Calculated properties

* Ta$_2$WTc [Fm-3m]: r2SCAN meta-GGA formation energy -0.32 eV/atom
* ZrCoB$_4$ [Cmmm]: r2SCAN meta-GGA volume 8.7 Å³/atom